Simulation summary

crystal & system & theory & mean Bader charge of Ag [e] & mean Bader charge of Hf [e] & mean Bader charge of Zr [e] & mean Bader charge of O [e] \\
\hline
orthorhombic antipolar Hf0.5Zr0.5O2 (space group No. 61, Pbca) containing silver on 6.25% of its cation sites and charge-balancing oxygen vacancies on 4.69% of its O sites & zero external stress, random alloy modelled by one Hf15Zr15Ag2O61 SQS & r2SCAN+rVV10 & 0.64 & 2.72 & 2.67 & -1.35 \\